Computed values

BaV10O15 in Cmce by r²SCAN+U -> electron effective mass along c 12 m₀, electron effective mass along the a axis 32 m₀, electron effective mass me* along the b direction 41 m₀
Lu6O17Si4 in No. 13 by r2SCAN meta-GGA -> effective electron mass at 2° to the c direction 0.48 m₀, electron effective mass m* along a direction tilted 2° from the reciprocal axis a* 0.51 m₀, electron effective mass me* along the b direction 0.52 m₀
Li2SrPuCl8 in P2/m by r²SCAN+rVV10 -> conduction-band effective mass along the [10−1] axis 3.1 m₀
AlS in No. 12 by r²SCAN+rVV10 -> electron effective mass me* along the b direction 0.75 m₀, electron effective mass along a direction 5° from the reciprocal axis c* 1.1 m₀, electron effective mass me* at 5° from a 2.1 m₀
K2MnNaO4 in No. 70 by r²SCAN+U -> electron effective mass me* along the b direction 16 m₀, electron effective mass along the a axis 16 m₀, electron effective mass along c 21 m₀
Ba2GaScSe5 in No. 36 by r²SCAN+rVV10 -> electron effective mass along the a axis 0.17 m₀, electron effective mass along c 0.38 m₀, electron effective mass me* along the b direction 0.89 m₀
NaNiO6WY in No. 4 by r²SCAN+U -> electron effective mass me* along the b direction 4.2 m₀, electron m* at 14° relative to [101] 47 m₀
BiCrO3 in No. 14 by r²SCAN+U -> electron effective mass me* along the b direction 0.88 m₀, electron effective mass m* along a direction tilted 3° from the reciprocal axis a* 1.5 m₀, effective electron mass at 3° to the c direction 2.5 m₀
scheelite-type CsRuO4 in I41/a by r2SCAN meta-GGA -> electron effective mass in the ab plane 7.3 m₀, electron effective mass along c 6.1 m₀
BaInAlTe4 in P4/nbm by r²SCAN+rVV10 -> electron effective mass in the ab plane 0.35 m₀, electron effective mass along c 0.17 m₀
CaMnO12P4 in No. 15 by r²SCAN+U -> electron m* at 3° relative to [101] 0.52 m₀, electron effective mass me* along the b direction 0.54 m₀, electron m* at 10° relative to [10−1] 0.57 m₀
Al2HgSe3Te in No. 1 by r²SCAN+rVV10 -> electron m* at 12° relative to [1−10] 0.16 m₀, electron m* at 13° relative to [110] 0.18 m₀, electron effective mass along a direction 7° from the reciprocal axis c* 0.36 m₀
AsClO4Th in No. 12 by r2SCAN meta-GGA -> electron effective mass me* along the b direction 1.8 m₀, electron effective mass along c 1.9 m₀, me* (⊥ bc) 10 m₀
B2NaO6Rb3 in No. 164 by r2SCAN meta-GGA -> electron effective mass in the ab plane 9.1 m₀
BaFe2I8 in No. 12 by r²SCAN+U+rVV10 -> electron effective mass me* along the b direction 1.3 m₀, electron effective mass me* at 15° from a 4.5 m₀, electron effective mass along a direction 15° from the reciprocal axis c* 18 m₀
Ba2H6O6Pd in No. 14 by r2SCAN meta-GGA -> effective electron mass at 16° to the c direction 3.3 m₀, electron effective mass me* along the b direction 8.9 m₀, electron effective mass m* along a direction tilted 16° from the reciprocal axis a* 17 m₀
C8H3BrO4Zn in No. 14 by r²SCAN+rVV10 -> effective electron mass along c* 5.3 m₀, electron effective mass me* along the b direction 7.7 m₀, electron effective mass along the a axis 13 m₀
As2ClO4Y in No. 90 by r2SCAN meta-GGA -> electron effective mass in the ab plane 1.8 m₀, electron effective mass along c 1.3 m₀
RaMn2O4 in P21/m by r²SCAN+U -> electron effective mass along the a axis 0.81 m₀
As3FSr5 in No. 140 by r²SCAN+rVV10 -> electron effective mass in the ab plane 0.30 m₀, electron effective mass along c 0.23 m₀
Cs2Ru(NO)(C2O4)Cl3 in P-1 by r2SCAN meta-GGA -> electron effective mass me* at 7° from a 4.8 m₀, conduction-band effective mass 7° off the ac-plane normal 16 m₀
ClEuHfO3 in No. 12 by r2SCAN meta-GGA -> electron effective mass me* along the b direction 3.6 m₀, electron effective mass me* at 13° from a 14 m₀, electron effective mass along a direction 13° from the reciprocal axis c* 28 m₀
CrCsP2S2Se5 in No. 5 by r²SCAN+rVV10 -> electron effective mass me* along the b direction 3.0 m₀, electron m* at 7° relative to [10−1] 3.9 m₀, electron m* at 8° relative to [101] 7.4 m₀
CsKCo2Br8 in P-1 by r²SCAN+U+rVV10 -> electron effective mass me* along the b direction 3.2 m₀
N3ReSr in No. 15 by r2SCAN meta-GGA -> effective electron mass at 9° to the c direction 1.4 m₀, electron effective mass me* along the b direction 3.2 m₀, electron effective mass m* along a direction tilted 9° from the reciprocal axis a* 9.1 m₀
Br8Na2PbU in No. 10 by r²SCAN+U -> conduction-band effective mass along the [101] axis 4.6 m₀
CoGaO4Yb in No. 160 by r²SCAN+U -> electron effective mass in the ab plane 44 m₀, electron effective mass along c 38 m₀
K3NaO6Pb2 in No. 12 by r2SCAN meta-GGA -> electron effective mass me* at 3° from a 0.37 m₀, electron effective mass me* along the b direction 0.38 m₀, electron effective mass along a direction 3° from the reciprocal axis c* 0.52 m₀
Ba2Se5Ti in No. 14 by r²SCAN+rVV10 -> electron effective mass me* along the b direction 3.8 m₀, electron effective mass me* at 3° from a 4.5 m₀, electron effective mass along a direction 3° from the reciprocal axis c* 11 m₀
KOPaS2 in No. 123 by r2SCAN meta-GGA -> electron effective mass in the ab plane 3.1 m₀, electron effective mass along c 24 m₀
Ba2MnO4 in I4/mmm by r²SCAN+U -> electron effective mass in the ab plane 0.29 m₀
BaAuScTe3 in Pnma by r²SCAN+rVV10 -> electron effective mass me* along the b direction 0.37 m₀, electron effective mass along the a axis 1.2 m₀, electron effective mass along c 5.2 m₀